First-principles data

With PBEsol, we obtain for ScGaO₃ [R3c] (on the lattice of ScAlO3) an incompressibility of 258 GPa.